Calculated properties

Interstitial Cr in 3C-SiC (space group F-43m) (with the pure elements as reservoirs) was studied in r²SCAN with HSE06 band edges (remark: a lower state may be missing; not checked against measurements), where its formation energy (EF = Eg/2) equals 5.26 eV and its favoured charge state with the Fermi energy at the middle of the band gap equals 1 e.
Within r²SCAN with HSE06 band edges, C on Zr's site in monoclinic ZrO2 (space group P21/c) (with the pure elements as reservoirs) (remark: not checked against measurements) is found to have a formation energy (EF = Eg/2) of 9.09 eV and a favoured charge state with the Fermi energy at the middle of the band gap of 0.00 e.
Zinc on the hafnium site in ZrHfO4 (space group P21) (an ordered alloy, with the pure elements as reservoirs) was studied in r²SCAN with HSE06 band edges (remark: not checked against measurements), where its formation energy (EF = Eg/2) equals 7.26 eV and its favoured charge state with the Fermi energy at the middle of the band gap equals -2 e.